Calculated properties

Crystal	Case	Functional	Remark	Si 2p chemical shift relative to the same atom in the absence of the defect [eV]
Si$_{0.75}$Ge$_{0.25}$(001)/SiO$_2$ heterostructure with the Si$_{0.75}$Ge$_{0.25}$ epitaxially strained to Si	Si atom (bonded to 1 H at 1.50 Å and 4 O at 1.68 to 1.76 Å; bonded to the added H; 3.3 Å into the amorphous SiO2 from the interface) at interstitial H (charge -1; 4.5 Å into the amorphous SiO2 from the interface) in a stack	HSE06 ΔSCF	atoms' shifts narrowly missed their lab check; one small model of the interface; the alloy is an ordered stand-in; the frozen core made Si's shifts 12% too large in test molecules	-2.14